With HSE, we obtain for Al<sub>3</sub>InAs<sub>2</sub>Sb<sub>2</sub> (#160) (-3% biaxial strain parallel to (0001)) a computed band gap of 1.15 eV.
With HSE, we obtain for the Pt-Cu-Al compound Pt<sub>2</sub>CuAl<sub>6</sub> (#164) a computed band gap of 0.00 eV.
Calculations on Zr6Ti4AgAu (I4/mmm) with WC yield a computed band gap of 0.00 eV.
With SOGGA11-X, we obtain for indium gallium antimonide (InGa<sub>2</sub>Sb<sub>3</sub>) (#20) a computed band gap of 1.75 eV.